1. Hf3GaN [Cmcm, No. 63], neutral point defect V(N), 30-atom cell, from the pure elements: PET-MAD-S 1.6 (machine-learned potential) energy of formation 4.3 eV
2. Zn7Se2Te5 [Cm, No. 8]: r²SCAN theoretical widest band gap in the vicinity of the Fermi level 1.055 eV, theoretical occupied-unoccupied gap 1.055 eV
3. pyrochlore calcium pyroniobate, point defect Cu(Ca), 1 in 8: GGA-PBEsol theoretical widest band gap in the vicinity of the Fermi level 1.357 eV, theoretical occupied-unoccupied gap 0.000 eV; vs observed: undoped Ca2Nb2O7 (phase not stated): band gap = 4.3 eV (powder)
4. Au5In6Sb4 [P1], neutral Au vacancy (site 5 of 5), 30-atom cell: r²SCAN average outward movement of the atoms coordinating the defect site -0.146 Å, maximum change in position of a host atom 0.350 Å
5. Ca2CuFeO3Se [P4/nmm]: GGA-PBEsol isotropic aggregate VS 3.040 km s⁻¹, Debye temperature (elastic) 422.6 K
6. NaRuBi2O6 [P21/c], (001) surface, 4.0 Å film: r²SCAN (remark: not the ground state) ionisation energy 4.5 eV
7. TaTi3Pt2Al6 [P3m1, No. 156]: GGA-PBEsol magnetization M 0.0 μ_B/atom
8. potassium hexafluoroarsenate(V) [C2/m, No. 12], (001) surface, 12.6 Å film: DFT-LDA ionisation energy 9.8 eV
9. HfTa2SiGe [Pmc21, No. 26]: SCAN+rVV10 heat of formation -0.6 eV atom⁻¹
10. Cu2CdSiS2Se2(110) surface [Fmm2, No. 42], 11.1 Å film: HISS theoretical bandgap 1.9 eV
11. Hf2PdGe2(100) surface [P4/mbm, No. 127], 9.8 Å film: optB88-vdW mean density of states in a window of roughly ±0.2 eV centred on EF 0.613 states/eV per atom
12. Sr4Pd4Au4As4Bi3Sb [I4mm, No. 107]: v2-sregTM theoretical bandgap 0.0 eV
13. Pt2Pd5 [C2/m], (001) surface, 6.1 Å film: HSE work function Φ 4.9 eV
14. Ca4La3YIr4Zn4 [C2, No. 5]: SevenNet-l3i5 (machine-learned potential) compression modulus 60 GPa
15. Zn7Al [Fm-3m, No. 225], point defect Si(Al), 1 in 4: r2SCAN+SOC (remark: doubtful) substitution energy E_sub 0.8 eV
16. YPd4Al3 [R-3m], neutral Al vacancy (7-fold site), 32-atom cell: r²SCAN average outward movement of the atoms coordinating the defect site -0.009 Å, maximum change in position of a host atom 0.096 Å